Compound  Space group  Case  Method  Remark  Result
NbHg2  I4/mmm  -  optB86b-vdW  -  volume per atom 19.6 A^3/atom
germanium(IV) sulfide  P$\bar{3}$c1, #165  -  r2SCAN+D4  -  interlayer sliding barrier 0.22 meV/Å^2; interlayer sliding barrier (at the harder gap if there are two) 0.22 meV/Å^2
Lu2I2Cl  C2/m  -  HSE06  -  calculated minimum direct band gap 1.39 eV; calculated fundamental gap including spin–orbit effects 0.98 eV
RePTe  Pmn21  -  r2SCANh  -  calculated VBM–CBM gap 0.41 eV
(10$\bar{1}$6)-oriented Ta$_{8}$Zr$_{3}$C$_{7}$ surface  P$\bar{3}$m1, #164  -  r²SCAN  -  surface energy γ 2.27 J m-2
AuCu$_{5}$Ge$_{5}$BO$_{18}$  P1, #1  -  r2SCAN+U  -  volume per atom 16.4 A^3/atom
(0001)-oriented delafossite palladium cobaltate surface  -  slab: large  r²SCAN  -  r²SCAN adsorption energy of H$_{2}$O -0.91 eV; r²SCAN adsorption energy of NH$_{3}$ -1.51 eV; r2SCAN adsorption energy difference (H$_{2}$O minus NH$_{3}$) 0.60 eV
fergusonite lutetium niobate  C2/c, #15  -  the study of doping limits (r2SCAN, against HSE06's band edges)  -  n-type dopability limit below the conduction-band minimum (CBM) 0.51 eV; p-type Fermi level limit above E$_{v}$ 1.33 eV
La$_{7}$Ca$_{16}$Sb$_{8}$AsO$_{48}$  P1, #1  -  r2SCANh  -  magnetization M 0.00 Bohr magnetons per atom
TlSc8Se3S9  P-3m1  temperature: 300  Boltzmann equation in r2SCAN  without scattering by electrons; metallic, and in good metals electrons carry most of the heat; the lattice part leaves out scattering by electrons, so may be too high  lattice thermal conductivity (κ$_{xx}$ + κ$_{yy}$ + κ$_{zz}$)/3 at 300 K (r2SCAN, BTE) 1.73 W/(m K); worst-direction phonon thermal conductivity k$_{ph}$ at 300 K (Boltzmann transport, r2SCAN) 0.32 W/(m K); κ$_{ph}$ anisotropy ratio (max/min, 300 K, r2SCAN-BTE) 7.72
Th3As5S  Pmmn  -  r²SCAN  -  elastic shear modulus 47 GPa; Young's modulus 122 GPa
Ba35GdGe15AsO4  Pm  -  r²SCAN  the magnetic order is undecided  site magnetic moment (max.) 7.27 μB; magnetic polarization J 0.05 T; absolute value of the spin polarization at E$_{F}$ 93 %; energy of the lowest non-ferromagnetic order relative to the ferromagnetic state 0.0 meV per magnetic atom